First-principles data

compound  system  method  remark  result
interstitial H near the interface of Al2O3 on GaN(0001)  2.5 Å into the GaN from interface 1, the Ga face, (0001), of GaN against Al2O3, bonded to 1 N at charge +1, bonded to 2 Ga at charge -1  TASK  one site in one model; one charge is only metastable; its depth differs with its charge; the same calculation in HSE06 missed its lab check  transition level above valence band of GaN (+1/0) 3.92 eV
N dangling bond bonded to three Ga in the SiO₂/GaN(1-100) interfacial region  1.0 Å into the GaN from interface 1  TASK  one site in one model; the same calculation in HSE06 failed its lab check on Si and SiC  transition level above valence band of GaN (0/-1) 0.87 eV